Simulation summary

r²SCAN predicts that Zn-site Hg at a full basal ⟨a⟩ screw dislocation in ZnO in P6_3mc (Burgers vector 1/3⟨11-20⟩, line along ⟨11-20⟩, core structure: shuffle set, in the middle of a six-membered ring, one defect per 12.9 Å of line) has a shortest interatomic distance to Hg at the core in charge state 0 of 2.23 Å, a Löwdin charge on Hg at the dislocation core in charge state 0 of 1.25 e, a distance r from the core center, most stable site, charge state 0 of 1.3 Å and an excess Voronoi volume of its most stable site in the clean dislocation core, for charge state 0 of -0.4 %.